When a (010)-oriented orthorhombic MgSiN2 surface (terminated by N over MgSi, from the bulk band edges) is calculated with r²SCAN, the E_vac − E_CBM is 1.08 eV.

When a (10-17)-oriented rhombohedral As1 Se3 Si1 surface (R-3) (terminated by Se over Se (out of SiSe), Si (out of SiSe), Se, As and Se, from the bulk band edges) is calculated with HSE, the E_vac − E_CBM is 3.87 eV.

We ran r²SCAN on a (103)-oriented tetragonal Ag1 Cu1 Hg1 Se4 Si1 surface (I-4) (terminated by Ag over Se, from the bulk band edges) and found that its E_vac − E_CBM is 5.11 eV.

When a (001)-oriented tetragonal Ag1 Cu1 In2 Se4 surface (I-4) (terminated by half a layer of Se over AgIn, from the bulk band edges) is calculated with HSE, the E_vac − E_CBM is 4.29 eV.

We ran HSE on a (001)-oriented orthorhombic Ag1 Ca1 F3 surface (Pnma) (terminated by 2 F over F, from the bulk band edges) and found that its E_vac − E_CBM is 3.03 eV.

We ran HSE on a (10-1)-oriented triclinic Cu1 O7 Rb4 Si2 surface (P-1) (terminated by Rb over Rb and 2 O, from the bulk band edges) and found that its E_vac − E_CBM is 0.47 eV.

When a (110)-oriented tetragonal As4 Ga2 Si1 Zn1 surface (I-42m) (terminated by Ga2As2 over ZnSiAs2, from the bulk band edges) is calculated with r²SCAN, the E_vac − E_CBM is 3.86 eV.

When a (112)-oriented scheelite-type YVO4 surface (terminated by O over O, from the bulk band edges) is calculated with HSE, the E_vac − E_CBM is 3.95 eV.

When a (100)-oriented orthorhombic ordered Mg0.5Zn0.5Se surface (Pmn21) (terminated by MgZnSe2 over MgZnSe2, from the bulk band edges) is calculated with r²SCAN+rVV10, the E_vac − E_CBM is 3.68 eV.

When the (01-12) surface of BaZr(BO3)2 (R-3c) (ending in O over half a plane of Ba and B, from the bulk band edges) is calculated with r²SCAN, the E_vac − E_CBM is 1.46 eV.

We ran HSE on a (110)-oriented orthorhombic Cs1 P7 surface (Pbcm) (terminated by P over 3 P (out of 7 P), half a layer of P, 2 P, 2 P, half a layer of P, 4 P (out of 7 P) and 2 Cs, from the bulk band edges) and found that its E_vac − E_CBM is 4.12 eV.

We ran HSE on a (101)-oriented tetragonal Ba1 Bi1 F1 Mg1 surface (P4/nmm) (terminated by Bi over MgF, from the bulk band edges) and found that its E_vac − E_CBM is 3.14 eV.

When a (010)-oriented orthorhombic Ge1 O1 surface (Pca21) (terminated by Ge over O, from the bulk band edges) is calculated with r²SCAN+rVV10, the E_vac − E_CBM is 2.97 eV.

We ran r²SCAN+rVV10 on a (0001)-oriented rhombohedral Cs1 Nd1 Te2 surface (R-3m) (terminated by half a layer of Cs over Te, from the bulk band edges) (remark: 4f levels left out) and found that its E_vac − E_CBM is 0.36 eV.

We ran HSE on a (101)-oriented chalcopyrite-type LiPN2 surface (terminated by half a layer of N over Li, from the bulk band edges) and found that its E_vac − E_CBM is 1.01 eV.

When a (40-1)-oriented monoclinic ordered GeSe0.5S1.5 surface (Cm) (terminated by S over S, from the bulk band edges) is calculated with HSE, the E_vac − E_CBM is 4.40 eV.

We ran r²SCAN+rVV10 on a (100)-oriented orthorhombic C2H12N6O6S2Zn surface (Fdd2) (terminated by H over N (out of NO), 2 H (out of H3N), CNS (out of CNSO), O (out of CNSO), O, H, HN (out of H3N), O (out of NO), H, ZnH2 and NO, from the bulk band edges) and found that its E_vac − E_CBM is 0.88 eV.

When the (010) surface of Nd7S6Cl9 (P2/c) (ending in 2 Cl over 2 Cl and 2 Cl, from the bulk band edges) is calculated with HSE (remark: 4f levels left out), the E_vac − E_CBM is 3.56 eV.

When a (011)-oriented triclinic C1 Li1 Na1 O3 surface (P1) (terminated by Na over O, from the bulk band edges) is calculated with HSE, the E_vac − E_CBM is -0.64 eV.

We ran HSE on the (010) surface of Y2As4O9 (P-1) (ending in O over Y, from the bulk band edges) and found that its E_vac − E_CBM is 2.10 eV.

When a (101)-oriented orthorhombic Mg1 Mn2 Se3 surface (Immm) (terminated by MnSe over MgSe, from the bulk band edges) is calculated with r²SCAN, the E_vac − E_CBM is 3.21 eV.

When a (100)-oriented tetragonal Cu2 S4 Si1 Sr1 surface (I-42m) (terminated by 2 S over SrCu2Si, from the bulk band edges) is calculated with HSE, the E_vac − E_CBM is 3.05 eV.

We ran HSE on a (100)-oriented monoclinic Fe1 Nb1 O4 surface (C2/m) (terminated by O over Nb, from the bulk band edges) and found that its E_vac − E_CBM is 6.63 eV.

We ran HSE on a (11-20)-oriented rhombohedral Al1 O6 Sc3 surface (R-3) (terminated by half a layer of Sc over O, from the bulk band edges) and found that its E_vac − E_CBM is -1.16 eV.